Simulation summary

* WTe3 in Cmcm, under +3.6% shear between [001] and [100]: r2SCAN+rVV10 near-Fermi-level density of states (DOS, window half-width ≈ 0.2 eV) 0.367 states/eV per atom, E_strain 6.406 meV/atom, shear stress τ 2.207 GPa
* ScWCr in Imma: GGA-PBEsol near-Fermi-level density of states (DOS, window half-width ≈ 0.2 eV) 1.247 states/eV per atom